PBE predicts that GaPd2 in P-62m has a modulus of rigidity of 31 GPa and an E of 86 GPa.
r²SCAN predicts that PtLi2P in P63/mmc has a magnetic moment per atom of 0.0 μB per atom.